{"compound": "I-Cu2MoS4", "space_group": "I-42m", "system": "at 600 K", "method": "r²SCAN+rVV10", "upper cut-off frequency enclosing 50% of the integrated spectral thermal conductivity κ(ω) [1/cm]": 54, "upper cut-off frequency enclosing 90% of the integrated spectral thermal conductivity κ(ω) [1/cm]": 128}
{"compound": "scandium aluminum carbide (ScAl3C3)", "space_group": "#194", "method": "r²SCAN", "spontaneous polarization P_s [μC/cm²]": 0.0}
{"compound": "CsCaCO3F", "space_group": "#189", "system": "electrons as charge carriers", "method": "HSE06 + SOC", "thermopower at 900 K for a doping level of 1e+18 cm⁻³ [μV/K]": -558, "thermopower at 900 K for a doping level of 1e+19 cm⁻³ [μV/K]": -361, "thermopower at 900 K for a doping level of 1e+20 cm⁻³ [μV/K]": -174, "thermopower at 900 K for a doping level of 1e+21 cm⁻³ [μV/K]": -29}
{"compound": "CoMoO3(SeO3)·H2O", "space_group": "#2", "method": "r²SCAN+U", "specific heat at constant volume at 298 K [J/g·K]": 0.573}
{"compound": "RuOF", "space_group": "#84", "method": "r²SCAN", "rms atomic displacement of ruthenium per Cartesian direction at 0 K [Å]": 0.030, "rms atomic displacement of oxygen per Cartesian direction at 0 K [Å]": 0.051, "rms atomic displacement of fluorine per Cartesian direction at 0 K [Å]": 0.059}
{"compound": "strontium bismuth scandium oxide (Sr2BiScO6)", "space_group": "#14", "method": "r²SCAN", "ω_max [1/cm]": 697, "phonon band center [1/cm]": 296, "θ_D (from mean phonon frequency) [K]": 567, "maximum phonon gap [1/cm]": 96, "E_ZPE [meV/atom]": 55.0, "specific heat at constant volume at 298 K [J/g·K]": 0.391}
{"compound": "manganese scandium vanadium oxide (MnSc2VO6)", "space_group": "#1", "system": "T = 600 K", "method": "r²SCAN+U", "median MFP of heat-carrying phonons [nm]": 20, "median phonon group velocity (heat-carrying modes) [km/s]": 4.0, "κ-weighted median phonon relaxation time [ps]": 4.3}
{"compound": "SrAu2GeSe2S2", "space_group": "C2", "method": "r²SCAN and r²SCAN+rVV10", "refractive index for light polarized along the b axis": 2.417, "refractive index n for polarisation along θ = 60° from z, φ = 0° from x": 2.590, "refractive index n for polarisation along θ = 30° from z, φ = 180° from x": 2.780}
{"compound": "LaPt intermetallic", "space_group": "#63", "method": "r²SCAN", "square root of the mean-square Fermi velocity [×10⁶ m/s]": 0.62, "Allen–Dynes logarithmically averaged phonon energy [meV]": 8.4, "coupling-weighted RMS phonon energy [meV]": 9.9, "EPC constant λ × second moment of the phonon energy ⟨ω²⟩ [meV²]": 44, "phonon energy at which the cumulative electron-phonon coupling λ(ω) reaches half its total [meV]": 8.8, "highest phonon energy ħω_max [meV]": 18}
{"compound": "PtSi3P2", "space_group": "#1", "method": "r²SCAN", "conduction-band Fröhlich electron–phonon coupling constant": 0.064, "electron polaron binding energy E_p [meV]": 2.6, "conduction-band polaron mass [m₀]": 0.25, "Fröhlich polaron coupling constant for holes": 0.071, "hole polaron binding energy [meV]": 2.9, "m* (hole polaron) [m₀]": 0.33}
{"compound": "barium dysprosium cobalt oxide (BaDy2CoO5)", "space_group": "#71", "method": "r²SCAN+U", "remark": "has imaginary modes; without LO-TO splitting", "highest phonon wavenumber at q = 0 (without LO–TO splitting) [1/cm]": 791}
{"compound": "lanarkite (Pb2O5S)", "system": "electrons as charge carriers", "method": "HSE06 + SOC", "largest ratio of power factor to scattering time at 300 K [×10¹⁰ W/(m K² s)]": 3.9, "largest ratio of power factor to scattering time at 600 K [×10¹⁰ W/(m K² s)]": 10, "largest ratio of power factor to scattering time at 900 K [×10¹⁰ W/(m K² s)]": 16}
{"compound": "rhombohedral perovskite AlLaO3", "system": "T = 600 K", "method": "r²SCAN", "median MFP of heat-carrying phonons [nm]": 1.7, "median phonon group velocity (heat-carrying modes) [km/s]": 3.6, "κ-weighted median phonon relaxation time [ps]": 0.46}
{"compound": "bismuth bromide (BiBr3)", "space_group": "#12", "method": "r²SCAN+rVV10 and r²SCAN", "frequency ω of the strongest infrared-active mode [1/cm]": 95, "integrated IR intensity (strongest peak) [km/mol]": 244, "IR intensity summed over all modes [km/mol]": 596, "highest polar LO phonon frequency [1/cm]": 186}
{"compound": "CaSrBa2Sb2O", "space_group": "#71", "method": "r²SCAN+rVV10", "specific heat at constant volume at 298 K [J/g·K]": 0.253}
{"compound": "ilmenite-type TiZnO3", "system": "p-type carriers", "method": "PBEsol on HSE06 bands", "remark": "Along at least one direction, the mobility isn't converged; The power factor isn't converged with the carriers' mesh of wavevectors", "effective density of states N_eff at 300 K [×10¹⁹ per cm³]": 35, "modeled Seebeck coefficient at a carrier concentration of 1 × 10¹⁸ cm⁻³ and 300 K [μV/K]": 670, "modeled maximum power factor at 300 K [μW/(cm K²)]": 18, "ε_∞": 4.90, "ε_s": 25.9, "highest phonon energy ħω_max [meV]": 98}
{"compound": "Li2Ta4O11", "space_group": "R-3c", "method": "r²SCAN", "remark": "without LO-TO splitting", "highest phonon wavenumber at q = 0 (without LO–TO splitting) [1/cm]": 896}
{"compound": "scandium indium oxide (Sc3InO)", "space_group": "#221", "method": "r²SCAN", "electron-phonon interaction constant λ_el-ph": 0.35, "relative contribution of the three lowest phonon branches to λ [%]": 13, "SC transition temperature (Tc) [K]": 0.13, "anisotropic superconducting transition temperature [K]": 0.28, "superconducting transition temperature from the McMillan formula [K]": 0.15, "Tc (Allen-Dynes) [K]": 0.15}
{"compound": "AlCrSnO6", "space_group": "P42nm", "method": "r²SCAN+U", "phonon band center [1/cm]": 416, "θ_D (from mean phonon frequency) [K]": 797, "maximum phonon gap [1/cm]": 22, "E_ZPE [meV/atom]": 77.3, "specific heat at constant volume at 298 K [J/g·K]": 0.544}
{"compound": "Cd2Sb2O7", "space_group": "#227", "method": "r²SCAN", "centroid of the Cd-projected phonon DOS [1/cm]": 115, "centroid of the Sb-projected phonon DOS [1/cm]": 250, "centroid of the O-projected phonon DOS [1/cm]": 450}
{"compound": "V3Si2O8", "space_group": "Pc", "method": "r²SCAN+U", "rms atomic displacement of vanadium per Cartesian direction at 298 K [Å]": 0.061, "rms atomic displacement of silicon per Cartesian direction at 298 K [Å]": 0.056, "rms atomic displacement of oxygen per Cartesian direction at 298 K [Å]": 0.069}
{"compound": "scandium osmium chloride (Sc4OsCl4)", "space_group": "#15", "system": "p-type carriers", "method": "r²SCAN + SOC", "remark": "The undoped crystal's own electrons and holes change the coefficient by 10 μV/K or more up to 10¹⁸ per cm³ at 600 K and up to 10²⁰ at 900 K, and the second set's often at heavier doping and lower temperature too. Those values hang on the gap, and on giving electrons and holes the same relaxation time. r2SCAN usually makes a gap too narrow. HSE06 gives these bands a gap of 1.30 eV", "thermopower at 300 K for a doping level of 1e+18 cm⁻³ [μV/K]": 682, "thermopower at 300 K for a doping level of 1e+19 cm⁻³ [μV/K]": 484, "thermopower at 300 K for a doping level of 1e+20 cm⁻³ [μV/K]": 285, "thermopower at 300 K for a doping level of 1e+21 cm⁻³ [μV/K]": 84}
{"compound": "magnesium manganese scandium sulfide (Mg2MnSc2S6)", "space_group": "#12", "system": "T = 300 K", "method": "r²SCAN", "κ_ph [W m-1 K-1]": 2.8, "phonon thermal conductivity of the isotopically pure crystal [W m-1 K-1]": 2.8, "lattice thermal conductivity κ_L for 100 nm grains [W m-1 K-1]": 2.1, "thermal diffusivity α (lattice only) [mm²/s]": 1.5, "heat capacity at constant volume (C_v) [MJ/(m³ K)]": 1.94, "heat-capacity-weighted anharmonic linewidth-to-frequency ratio in percent": 3.2}
{"compound": "SrLiPO4", "space_group": "#169", "method": "r²SCAN", "frequency ω of the strongest infrared-active mode [1/cm]": 998, "integrated IR intensity (strongest peak) [km/mol]": 836, "IR intensity summed over all modes [km/mol]": 3959, "highest polar LO phonon frequency [1/cm]": 1115}